DFT results

[ωB97M-V//ωB97X-D3(BJ)] gaseous Mo(PH2)Cl3 (remark: the singlet is spin-contaminated, so the true gap may be twice this): singlet energy relative to the triplet = 35.8 kJ/mol